DFT results

HSE06 predicts that Tl_Se in Tl3BSe3 (P21/m, #11) (site multiplicity 2, Wyckoff letter e, coordinates 0.31 0.25 0.55) has a (3+/+) transition level above the valence band of 0.51 eV and a (3+/+) transition level below the conduction band of 0.72 eV.

r2SCAN predicts that the 193Ir Mössbauer spectrum of IrCoMnW (Pmmm, #47) has a Mössbauer quadrupole splitting of iridium of 1.36 mm/s, an iridium electric field gradient (Vzz) of 8.16 ×10²¹ V/m² and a (Vxx − Vyy)/Vzz at the Ir site of 0.72.